Computed values

Sc3Al (Pm-3m); r²SCAN; room-temperature resistivity: 47.2 μΩ·cm
PtRh5 (P-62m); r²SCAN; room-temperature resistivity: 14.0 μΩ·cm
ZnPSe (Pmn21); r²SCAN; room-temperature resistivity: 47.1 μΩ·cm
YAg2In (Fm-3m); r²SCAN; room-temperature resistivity: 21.2 μΩ·cm
Ba2GeAl (R3m); PBEsol; room-temperature resistivity: 64.2 μΩ·cm
ordered Hf0.25Ti0.75C (Pm-3m); r²SCAN; room-temperature resistivity: 16.6 μΩ·cm
rock-salt ZrN (Fm-3m), +0.8% biaxial strain in the (110) plane; r²SCAN; room-temperature resistivity: 15.2 μΩ·cm [measured: unstrained ZrN (cubic (A1), Fm-3m): resistivity 13.6 μΩ cm]
TiMoNbIr (F-43m), in the TiTaNbIr lattice; r²SCAN; room-temperature resistivity: 37.3 μΩ·cm
MgRh2AgB (P4/mmm); PBEsol (remark: doubtful); room-temperature resistivity: 39.7 μΩ·cm
ordered Ge0.8Si0.2 (I4/mmm); PBEsol; room-temperature resistivity: 18.4 μΩ·cm
Pd5Zn (P-62m); r²SCAN; room-temperature resistivity: 24.5 μΩ·cm
YGeS (P4/nmm); r²SCAN; room-temperature resistivity: 27.7 μΩ·cm
YZr2N3 (P-3m1); r²SCAN; room-temperature resistivity: 19.3 μΩ·cm
Ti2W (P-3m1); r²SCAN; room-temperature resistivity: 44.2 μΩ·cm
ordered Sr0.5Ca0.5Cd (Amm2); PBEsol; room-temperature resistivity: 34.3 μΩ·cm
Ca5Mg (P-62m); PBEsol (remark: doubtful); room-temperature resistivity: 47.7 μΩ·cm
MgWPd6 (P4/mmm); PBEsol (remark: doubtful); room-temperature resistivity: 38.2 μΩ·cm
Zr4Cu (I4/mmm), on the lattice of Zr4Ag; PBEsol; room-temperature resistivity: 70.3 μΩ·cm
Ti2Si (Immm), in the Ti2Ga lattice; PBEsol; room-temperature resistivity: 30.9 μΩ·cm
TiTa5C6 (P-3m1); PBEsol; room-temperature resistivity: 17.1 μΩ·cm
Ta3B4 (Immm); r²SCAN; room-temperature resistivity: 9.6 μΩ·cm
Nb4CN3 (Cmm2); PBEsol; room-temperature resistivity: 16.9 μΩ·cm
WNbGeSi3 (Cm); PBEsol; room-temperature resistivity: 14.8 μΩ·cm
ScRhCuSi2 (I-4m2); r²SCAN; room-temperature resistivity: 23.6 μΩ·cm